Simulation summary

When CdAl4 (R-3m) is calculated with SevenNet-0 (machine-learned potential), the lowest optical phonon at the zone centre (negative if imaginary) is 26.35 cm⁻¹.
When BiSbSeTe$_2$ (Pm, monoclinic) is calculated with PET-OMAD-S+D3(BJ) (machine-learned potential), the lowest optical phonon at the zone centre (negative if imaginary) is 45.07 cm⁻¹.